Simulation summary

Within r²SCAN+rVV10, the reaction Ge-S + HF → Ge-F + H-S of one molecule with one Ge-S bond in amorphous-phase GeS2 (product structure from scission of a representative 2.26 Å bond in a 82° Ge–S–Ge bridge, target Ge originally bound to 4 S, departing S to 2 Ge) (remark: a learned potential made the glass) is found to have a Bader charge on Ge at the site of attack of 1.68 e, a net Bader charge on the departing S of -0.27 e, a Bader charge on the F atom of the molecule of -0.73 e and a partial charge (Bader) on the transferred H of -0.01 e.
Within r²SCAN+rVV10, the reaction Ge-O + H2 → Ge-H + H-O of one molecule with one Ge-O bond in amorphous-phase GeO2 (at one 1.77 Å bond picked for a low transition state and for a low product, with the attacked Ge bonded to 4 O, and the leaving O to 2 Ge at an angle of 114° to the bond, before the molecule comes) (remark: a learned potential made the glass) is found to have a Bader charge on Ge at the site of attack of 2.50 e and a net Bader charge on the departing O of -1.21 e.